First-principles data

r2SCAN+U gives monoclinic CaLa₂FeO₆ (calcium lanthanum iron oxide) in C2/m, monoclinic an elastic stiffness C44 of 80.2 GPa, an elastic stiffness C55 of 58.0 GPa, an elastic stiffness C66 of 17.2 GPa, an elastic stiffness C15 of -21.1 GPa, an elastic stiffness C25 of -14.7 GPa and an elastic stiffness C35 of -29.8 GPa.
r2SCAN predicts that orthorhombic intermetallic Ca₂Pt₂Al in Immm, orthorhombic has an elastic stiffness C11 of 162 GPa, an elastic stiffness C12 of 69.1 GPa, an elastic stiffness C13 of 61.6 GPa, an elastic stiffness C22 of 186 GPa, an elastic stiffness C23 of 39.7 GPa and an elastic stiffness C33 of 109 GPa.
r2SCAN+U gives orthorhombic Y₂CrRuO₇ (yttrium chromium ruthenium oxide) in Imma, orthorhombic an elastic stiffness C11 of 328 GPa, an elastic stiffness C12 of 120 GPa, an elastic stiffness C13 of 126 GPa, an elastic stiffness C22 of 341 GPa, an elastic stiffness C23 of 126 GPa and an elastic stiffness C33 of 336 GPa.
In experiments on LiIO3 (P63), the C11 is 81.24 GPa (hexagonal, single crystal, 298 K, constant electric field), the C12 is 31.9 GPa (α, single crystal, constant electric field), the C13 is 20.8 GPa (α, single crystal, constant electric field), the C33 is 56.7 GPa (point group 6, single crystal) and the C44 is 18 GPa (α, hexagonal, single crystal, 293 K, ultrasonic). r2SCAN predicts that LiIO3 in P63 has an elastic stiffness C11 of 89.7 GPa, an elastic stiffness C12 of 34.4 GPa, an elastic stiffness C13 of 9.5 GPa, an elastic stiffness C33 of 56.7 GPa and an elastic stiffness C44 of 17.7 GPa.
r2SCAN+U gives triclinic Ca₄Ti₄O₁₁ (calcium titanium oxide) in P1, triclinic an elastic stiffness C11 of 251 GPa, an elastic stiffness C12 of 105 GPa, an elastic stiffness C13 of 101 GPa, an elastic stiffness C22 of 238 GPa, an elastic stiffness C23 of 99.5 GPa and an elastic stiffness C33 of 315 GPa.
r2SCAN+U gives monoclinic Fe₄GeO₈ in C2/m, monoclinic an elastic stiffness C46 of 2.2 GPa.
r2SCAN predicts that tetragonal intermetallic Pt₆AlSn in P4/mmm, tetragonal has an elastic stiffness C11 of 325 GPa, an elastic stiffness C12 of 193 GPa, an elastic stiffness C13 of 184 GPa, an elastic stiffness C33 of 322 GPa, an elastic stiffness C44 of 88.2 GPa and an elastic stiffness C66 of 95.3 GPa.
r2SCAN+rVV10 predicts that triclinic C₂₀H₁₇F₅N₂O₂ in P1, triclinic has an elastic stiffness C44 of 8.3 GPa, an elastic stiffness C55 of 9.4 GPa, an elastic stiffness C66 of 3.6 GPa, an elastic stiffness C14 of 1.2 GPa, an elastic stiffness C15 of 2.4 GPa and an elastic stiffness C16 of 0.6 GPa.
r2SCAN+U gives MnP2O7 in P21/c an elastic stiffness C44 of 101 GPa, an elastic stiffness C55 of 54.0 GPa, an elastic stiffness C66 of 74.0 GPa, an elastic stiffness C15 of -7.1 GPa, an elastic stiffness C25 of -33.2 GPa and an elastic stiffness C35 of -7.6 GPa.
r2SCAN+rVV10 gives triclinic C₇H₄O₂ClF in P1̄, triclinic an elastic stiffness C45 of -4.9 GPa, an elastic stiffness C46 of -3.8 GPa and an elastic stiffness C56 of 0.7 GPa.
r2SCAN predicts that monoclinic Sc₅S₆ (scandium sulfide) in C2/m, monoclinic has an elastic stiffness C44 of 72.2 GPa, an elastic stiffness C55 of 71.8 GPa, an elastic stiffness C66 of 59.6 GPa, an elastic stiffness C15 of -19.1 GPa, an elastic stiffness C25 of 19.0 GPa and an elastic stiffness C35 of -0.1 GPa.
r2SCAN predicts that CsPbPO4 in Pnma has an elastic stiffness C11 of 56.4 GPa, an elastic stiffness C12 of 22.8 GPa, an elastic stiffness C13 of 24.5 GPa, an elastic stiffness C22 of 70.7 GPa, an elastic stiffness C23 of 21.3 GPa and an elastic stiffness C33 of 24.0 GPa.
r2SCAN predicts that Ta5VMo4 in P4/mmm has an elastic stiffness C11 of 352 GPa, an elastic stiffness C12 of 133 GPa, an elastic stiffness C13 of 148 GPa, an elastic stiffness C33 of 325 GPa, an elastic stiffness C44 of 53.9 GPa and an elastic stiffness C66 of 61.8 GPa.
r2SCAN gives orthorhombic Sc₃Mn₂PdGe₃ (scandium manganese palladium germanide) in Amm2, orthorhombic an elastic stiffness C44 of 71.1 GPa, an elastic stiffness C55 of 83.3 GPa and an elastic stiffness C66 of 76.7 GPa.
r2SCAN+rVV10 predicts that Na2Tl2P2S6 in C2/m has an elastic stiffness C44 of 8.5 GPa, an elastic stiffness C55 of 10.3 GPa, an elastic stiffness C66 of 8.8 GPa, an elastic stiffness C15 of -9.3 GPa, an elastic stiffness C25 of 6.5 GPa and an elastic stiffness C35 of -1.3 GPa.
r2SCAN+U gives triclinic Ni₂CoTi₃(PO₄)₆ in P1, triclinic an elastic stiffness C45 of -2.7 GPa, an elastic stiffness C46 of 0.2 GPa and an elastic stiffness C56 of 2.1 GPa.